{"formula": "rhombohedral InBAl₃N₅", "sg": "R3m, no. 160", "xc": "PET-MAD-S 1.6 (machine-learned potential)", "formation enthalpy [eV atom⁻¹]": -0.95}
{"formula": "rhombohedral potassium calcium iodide", "sg": "R-3, no. 148", "xc": "DFT-PBEsol", "formation enthalpy [eV atom⁻¹]": -1.74}
{"formula": "Ge4S2Se5Te", "sg": "P3m1", "xc": "BEEF-vdW", "formation enthalpy [eV atom⁻¹]": -0.09}
{"formula": "tetragonal MgNb₂Rh₃", "sg": "P4/mmm, no. 123", "xc": "optB88-vdW", "formation enthalpy [eV atom⁻¹]": -0.47}
{"formula": "orthorhombic Cs₂PbBrCl₂I", "sg": "Imm2, no. 44", "xc": "DFT-PBEsol", "formation enthalpy [eV atom⁻¹]": -1.57}
{"formula": "orthorhombic ordered Sn₀.₅Ge₀.₅S₀.₅Se₀.₅", "sg": "Pmmn, no. 59", "xc": "BEEF-vdW", "remark": "doubtful: it relaxed to a cell whose proportions differ from the given one's by over 8%", "formation enthalpy [eV atom⁻¹]": -0.35}
{"formula": "orthorhombic YLu₃Ag₂O₄", "sg": "Amm2, no. 38", "xc": "MACE-MPA-0 (machine-learned potential)", "formation enthalpy [eV atom⁻¹]": -2.53}
{"formula": "trigonal GeHf₂C₃", "sg": "P3m1, no. 156", "xc": "DFT-PBEsol", "formation enthalpy [eV atom⁻¹]": 0.02}
{"formula": "Fe2AlGa3", "sg": "C2", "xc": "r2SCAN+rVV10", "formation enthalpy [eV atom⁻¹]": -0.02}
{"formula": "tetragonal NbZn₂Ag", "sg": "P4/mmm, no. 123", "xc": "WC", "formation enthalpy [eV atom⁻¹]": -0.08}
{"formula": "Cs2K2GaI5", "sg": "C2", "xc": "PET-MAD-S 1.6 (machine-learned potential)", "formation enthalpy [eV atom⁻¹]": -1.55}
{"formula": "Cs4BeP2", "sg": "R-3m", "xc": "DFT (LDA)", "formation enthalpy [eV atom⁻¹]": -0.42}
{"formula": "tetragonal ordered VNiGe₀.₅Si₀.₅", "sg": "P4mm, no. 99", "xc": "DFT (r2SCAN)", "formation enthalpy [eV atom⁻¹]": -0.41}
{"formula": "monoclinic ordered Sc₀.₅Al₀.₅YN₂", "sg": "P2/m, no. 10", "xc": "TM", "formation enthalpy [eV atom⁻¹]": -1.56}
{"formula": "rhombohedral KScSeTe", "sg": "R3m, no. 160", "xc": "MACE-MPA-0 (machine-learned potential)", "formation enthalpy [eV atom⁻¹]": -1.44}
{"formula": "orthorhombic V₄NiGa", "sg": "Cmmm, no. 65", "xc": "DFT-PBEsol", "formation enthalpy [eV atom⁻¹]": -0.09}
{"formula": "BTe", "sg": "R-3m", "xc": "RPA@r2SCAN", "formation enthalpy [eV atom⁻¹]": 0.07}
{"formula": "tetragonal TiCu₄Al₃", "sg": "I4/mmm, no. 139", "xc": "hybrid DFT (HSE06)", "remark": "doubtful: it relaxed to a cell whose proportions differ from the given one's by over 8%", "formation enthalpy [eV atom⁻¹]": -0.20}
{"formula": "monoclinic CdN₆", "sg": "C2, no. 5", "xc": "DFT-PBEsol", "formation enthalpy [eV atom⁻¹]": 0.41, "observed": "CdN6 (Pbca): formation enthalpy 107.8 kcal/mol (298 K)"}
{"formula": "cubic LiTl", "sg": "Pm-3m, no. 221", "xc": "PET-OMAD-S (machine-learned potential)", "formation enthalpy [eV atom⁻¹]": -0.27, "observed": "formation enthalpy -53.6 kJ/mol (B2)"}
{"formula": "tetragonal ZrRu₄Zn₂Ge", "sg": "P4/mmm, no. 123", "xc": "DFT-PBEsol", "formation enthalpy [eV atom⁻¹]": -0.26}
{"formula": "trigonal TiPt₂Se₃Te₃", "sg": "P3m1, no. 156", "xc": "PET-OMat-S (machine-learned potential)", "remark": "doubtful: it includes the strain energy of another functional's geometry", "formation enthalpy [eV atom⁻¹]": -0.49}
{"formula": "rhombohedral Ca₂Ni₃As", "sg": "R-3m, no. 166", "xc": "optB88-vdW", "remark": "doubtful: it includes the strain energy of another functional's geometry", "formation enthalpy [eV atom⁻¹]": -0.47}
{"formula": "orthorhombic TaNb₃AsBi₃", "sg": "Pmm2, no. 25", "xc": "DFT (r2SCAN)", "formation enthalpy [eV atom⁻¹]": 0.11}
{"formula": "tetragonal TaRhAu₂", "sg": "P4/mmm, no. 123", "xc": "DFT (r2SCAN)", "formation enthalpy [eV atom⁻¹]": 0.03}
{"formula": "Tl4As3Bi", "sg": "P-43m", "xc": "PBEsol+D3(BJ)", "formation enthalpy [eV atom⁻¹]": 0.25}
{"formula": "Pt9CdIn2", "sg": "P-3m1", "xc": "DFT (LDA)", "formation enthalpy [eV atom⁻¹]": -0.31}
{"formula": "tetragonal HfFeGa₅", "sg": "P4/mmm, no. 123", "xc": "DFT (r2SCAN)", "formation enthalpy [eV atom⁻¹]": -0.26}
{"formula": "monoclinic MgAg₂SiSe₂S₂", "sg": "Pc, no. 7", "xc": "DFT-PBEsol", "formation enthalpy [eV atom⁻¹]": -0.57}
{"formula": "AcKSe2", "sg": "R-3m", "xc": "PET-OMat-S (machine-learned potential)", "formation enthalpy [eV atom⁻¹]": -1.81}
{"formula": "NaAgTe", "sg": "P4/nmm", "xc": "PET-OMAD-S (machine-learned potential)", "formation enthalpy [eV atom⁻¹]": -0.51}
{"formula": "orthorhombic In₂Ga₂NP₂As", "sg": "Pmm2, no. 25", "xc": "optB88-vdW", "remark": "doubtful: it includes the strain energy of another functional's geometry", "formation enthalpy [eV atom⁻¹]": -0.16}